DFT results

With TASK on r2SCAN geometries, we obtain for CdTe:Cu (F-43m, N_Cu = 4.5×10²⁰ cm⁻³, 3.12% of Cd sites) (periodic array of neutral dopants, at the undoped r2SCAN+rVV10 lattice, no spin-orbit coupling) (remark: not checked against measurements) a number of free holes per dopant of 1.
With HSE06 on r2SCAN geometries, we obtain for InSb (F-43m) with Cd on 3.12% of the In sites (4.5×10²⁰ cm⁻³) (periodic array of neutral dopants, at the undoped r2SCAN+rVV10 lattice, no spin-orbit coupling) (remark: not checked against measurements) a number of free holes per dopant of 1 and a calculated band gap of the undoped host of 0.317 eV.